Calculated properties

We ran r²SCAN+D3(BJ) on Rn (Fm-3m, cubic) (started as R-3m) and found that its bulk modulus K is 3 GPa.
When W2CoNi2Si4 (P3m1) is calculated with PET-OMat-S (machine-learned potential), the bulk modulus K is 176 GPa.
When ScRuC2 (P4/nmm, tetragonal) is calculated with HSE06 hybrid DFT, the bulk modulus K is 217 GPa.
When HfAuMn (I4mm) (on the lattice of HfPdMn) is calculated with r2SCAN meta-GGA, the bulk modulus K is 160 GPa.
We ran BEEF-vdW on MgLiP (P4/nmm) and found that its bulk modulus K is 60 GPa.
We ran MACE-MPA-0 (machine-learned potential) on Zr4MoN5 (R-3m) and found that its bulk modulus K is 238 GPa.
We ran DFT (PBEsol) on HfTiS4 (I-4) and found that its bulk modulus K is 12 GPa.
When La4Tl2O (I4/mmm) is calculated with r2SCAN meta-GGA, the bulk modulus K is 59 GPa.